NbI3Cl in C2/m, (20-1) surface
functional: r2SCAN+rVV10
surface energy per unit area: 0.1 J/m2

Cu$_{2}$SnTe$_{3}$(011) slab in Imm2, #44
functional: r2SCAN+rVV10
surface energy per unit area: 0.5 J/m2

C$_{5}$Ca$_{4}$Ni$_{2}$Ru(111) slab in C2, #5, spin-paired calculation
functional: r²SCAN
surface energy per unit area: 1.0 J/m2

Ca$_{2}$NiO$_{6}$Te(011) slab in P2$_{1}$/c, #14, a different cut
functional: r2SCAN+U
remark: may be polar
surface energy per unit area: 1.9 J/m2